Computed values

* orthorhombic Na2LiCuBr5 [Cmc2_1]: r2SCAN+U+rVV10 net spin moment 0.00 μB/atom
* monoclinic YSn3Se6 [P2_1/m]: r2SCAN+rVV10 E_f -0.82 eV/atom
* tetragonal Ti2PdPtCu2In2 [P-4m2]: r2SCAN L* value 71, CIE a* 2, b* -1, C* value in CIELAB color space 2
* Hf3NiIr2GaAl2 [Amm2]: r2SCAN PDOS(EF) of hafnium 5d orbitals per eV per atom of Hf 0.33, PDOS(EF) of nickel 3d orbitals per eV per atom of Ni 0.20, PDOS(EF) of iridium 5d orbitals per eV per atom of Ir 0.23, PDOS(EF) of gallium 4s orbitals per eV per atom of Ga 0.009, PDOS(EF) of gallium 4p orbitals per eV per atom of Ga 0.21, PDOS(EF) of aluminum 3p orbitals per eV per atom of Al 0.20
* Li3UNp3S8 [R-3m]: r2SCAN atomic volume 23.3 Å³/atom
* orthorhombic YPtGe2 [Immm]: r2SCAN E_f -0.94 eV/atom
* tetragonal LaRhIrGe2 [P4/nmm]: r2SCAN atomic volume 18.7 Å³/atom
* monoclinic RhIrP6 [C2/m]: HSE06 calculated smallest valence-to-conduction band separation at the same k-point 0.51 eV, calculated E_gap with SO coupling 0.28 eV, calculated smallest direct gap including spin–orbit coupling (SOC) 0.54 eV
* orthorhombic SrGeOS [Pbcm]: r2SCAN calculated band-gap energy 2.53 eV
* hexagonal Zr6NiS2 [P-62m]: r2SCAN imaginary part of the interband dielectric function at 3 eV 14, imaginary part of the interband dielectric function at 5 eV 9.0
* tetragonal K2RaU2O7 [I4/mmm]: HSE06 calculated band-gap energy 3.76 eV
* Tl3Tm2YS6 [C2/m]: r2SCAN+rVV10 nearest-neighbour bond length d(Tm–S) 2.70 Å, nearest-neighbour bond length d(Y–S) 2.74 Å, nearest-neighbour bond length d(Tl–S) 3.19 Å
* monoclinic Mg2Pt3Zn2 [C2/m]: r2SCAN electronic density of states N(EF) with SO coupling 0.28 per eV per atom, SOC-corrected cohesive energy 3.74 eV/atom
* tetragonal MnPt6Sn [P4/mmm]: r2SCAN density of states at the Fermi level 0.73 per eV per atom
* monoclinic Y2PtCu [P2_1/m]: r2SCAN PDOS(EF) of yttrium 4d orbitals per eV per atom of Y 0.79, PDOS(EF) of platinum 5d orbitals per eV per atom of Pt 0.11, PDOS(EF) of copper 3d orbitals per eV per atom of Cu 0.055
* monoclinic RbLiUBr5 [C2/c]: r2SCAN+U electron DOS mass mde 2.4 m_0, NC (300 K) 9.4e+19 per cm³, E(next same-spin CB) − E(lowest CB) 0.00 eV, spin splitting between the conduction band edges 0.52 eV, hole effective mass mh* 23 m_0, density of states effective mass of holes 9.5 m_0